Mg2TiSiO6 (R3), +2.4% uniaxial strain along [11-20] by PBEsol (remark: doubtful) → electron effective mass m* 3.81 m_0
cuprite cuprous oxide, (001) in-plane biaxial strain of -1.2% by PBEsol → electron effective mass m* 0.94 m_0; vs experiment: unstrained Cu2O (cuprite, Pn-3m): electron mass = 0.99 m_e (polaron mass, uncorrected)